ordered Sn$_{0.75}$Ge$_{0.25}$O$_{2}$ [P-4m2, no. 115] | DFT (r2SCAN) | lowest q = 0 optical phonon frequency ν$_{opt}$ (minus sign if imaginary) 53.90 1/cm | mean high-frequency relative permittivity 3.801 | isotropically averaged refractive index n(λ → ∞) 1.950 | Δn (n$_{e}$ − n$_{o}$) 0.021
ScAl$_{2}$N$_{3}$ [Imm2, no. 44] | DFT (r2SCAN) | lowest q = 0 optical phonon frequency ν$_{opt}$ (minus sign if imaginary) 217.4 1/cm | average κ$_{L}$ at 300 K 78.13 W/mK | average κ$_{L}$ at 300 K (isotopically pure) 78.19 W/mK
Ta$_{3}$Te [Pm-3n, no. 223] | DFT (PBEsol) | lowest q = 0 optical phonon frequency ν$_{opt}$ (minus sign if imaginary) 89.54 1/cm | electron-phonon coupling parameter 0.739 | electron mean free path (EMFP) at 300 K 3.842 nm
ordered Cd$_{0.5}$Mg$_{0.5}$S$_{0.25}$Se$_{0.75}$ [P3m1, no. 156] | HSE12 | lowest q = 0 optical phonon frequency ν$_{opt}$ (minus sign if imaginary) 33.79 1/cm
CaCu$_{4}$P$_{2}$ [R-3m, no. 166], +1% biaxial strain in the (0001) plane | DFT (PBEsol) | lowest q = 0 optical phonon frequency ν$_{opt}$ (minus sign if imaginary) 83.05 1/cm
Pb$_{4}$CdSTe$_{4}$ [R-3m, no. 166], at 2 GPa | DFT (PBEsol) | lowest q = 0 optical phonon frequency ν$_{opt}$ (minus sign if imaginary) 35.16 1/cm
Pd3In [Pm-3m], +1.6% uniaxial strain along [110], other dimensions held | DFT (PBEsol) | lowest q = 0 optical phonon frequency ν$_{opt}$ (minus sign if imaginary) 117.5 1/cm
ordered Sn$_{0.25}$Si$_{0.75}$ [Cm, no. 8] | PET-MAD-S 1.6 (machine-learned potential) | lowest q = 0 optical phonon frequency ν$_{opt}$ (minus sign if imaginary) 64.83 1/cm
Au5Sn [R32], at 20 GPa | hybrid DFT (HSE06) | lowest q = 0 optical phonon frequency ν$_{opt}$ (minus sign if imaginary) 53.97 1/cm
ordered Na$_{2}$AgP$_{0.5}$Sb$_{0.5}$ [Amm2, no. 38] | DFT (PBEsol) | lowest q = 0 optical phonon frequency ν$_{opt}$ (minus sign if imaginary) 60.25 1/cm
NiAgCu$_{3}$ [Imm2, no. 44], +1.5% biaxial strain in the (001) plane | EAM (force field) | lowest q = 0 optical phonon frequency ν$_{opt}$ (minus sign if imaginary) 84.63 1/cm
ordered Sc$_{3}$Si$_{0.5}$Ge$_{0.5}$C [Fm-3m, no. 225], -0.8% biaxial strain in the (001) plane | hybrid DFT (HSE06) | lowest q = 0 optical phonon frequency ν$_{opt}$ (minus sign if imaginary) 85.68 1/cm